We ran r²SCAN on Hf1 N2 Ti2 [Immm] and found that its magnetization M is 0.00 μ_B/atom.
We ran r2SCAN+rVV10 on hexagonal lithium zinc antimonide and found that its magnetization M is 0.00 μ_B/atom.
When Ba1 Cu2 Ge2 [Pnma] is calculated with r²SCAN, the magnetization M is 0.00 μ_B/atom.
We ran r²SCAN on Br1 K2 La1 S4 [I-42d] and found that its magnetization M is 0.00 μ_B/atom.
When YCuSi [P63/mmc] is calculated with PBE, the magnetization M is 0.00 μ_B/atom.
When FeZrOF5 [Imma] is calculated with PBE, the magnetization M is 0.00 μ_B/atom.
We ran r²SCAN on wolframite-type InVO4 [P2/c] and found that its magnetization M is 0.00 μ_B/atom.
We ran PBE on Mg7 Y1 [Cmcm] and found that its magnetization M is 0.00 μ_B/atom.
When Al2 B2 Ba1 O7 [Cm] is calculated with r²SCAN, the magnetization M is 0.00 μ_B/atom.
We ran vdW-DF-cx on Cu₃NbSe₄ (copper niobium selenide) [P-42m] and found that its magnetization M is 0.00 μ_B/atom.
When NbNiGa [F-43m] is calculated with r²SCAN, the magnetization M is 0.00 μ_B/atom.
When Al1 Li1 P2 S6 [P312] is calculated with r²SCAN, the magnetization M is 0.00 μ_B/atom.
We ran r²SCAN on Fe1 Ir4 Mn2 Sc1 [Cmmm] and found that its magnetization M is 1.64 μ_B/atom.
We ran r²SCAN on Ba2 Ni1 O6 Ta1 [Fm-3m] and found that its magnetization M is 0.10 μ_B/atom.
We ran r2SCAN+rVV10 on F8 Pd1 Ti1 [C2] and found that its magnetization M is 0.00 μ_B/atom.
We ran r²SCAN on Al2 Ga1 Ni4 Si1 [P4/mmm] and found that its magnetization M is 0.00 μ_B/atom.
We ran PBE on ZnF2 [P-3m1] and found that its magnetization M is 0.00 μ_B/atom.
We ran PBE on Li2AlCrS4 [P2/m] and found that its magnetization M is 0.00 μ_B/atom.
We ran r²SCAN on Cu2 O7 P1 V1 [Cm] and found that its magnetization M is 0.00 μ_B/atom.
We ran r²SCAN on NaLuS2 [R-3m] and found that its magnetization M is 0.00 μ_B/atom.
When ScAl3N4 [Pmn21] is calculated with r²SCAN, the magnetization M is 0.00 μ_B/atom.
When BaSrFeO4 [Aea2] is calculated with r2SCAN+U, the magnetization M is 0.57 μ_B/atom.
When C4 Gd1 [C2/m] is calculated with r²SCAN, the magnetization M is 0.00 μ_B/atom.
When CdSO₄ (cadmium sulfate) [Cmcm] is calculated with r2SCAN+rVV10, the magnetization M is 0.00 μ_B/atom.